DFT results

formula; case; method; remark; result
W on Ga's site with added H near the interface of amorphous SiO2 on β-Ga2O3(-201); 2.6 Å into the β-Ga2O3 from interface 1; HSE06 hybrid DFT; "one site in one model; this method missed its lab check"; isotropic W-183 hyperfine coupling constant of the atom with the largest spin density, charge state 0 -50.6 MHz
an S vacancy with added H near the interface of amorphous HfO2 on monolayer WS2; 1.5 Å into the monolayer WS2 from interface 1; HSE06+D3(BJ); "one site in one model; this method missed its lab check"; isotropic W-183 hyperfine coupling constant of the atom with the largest spin density, charge state -2 -26.9 MHz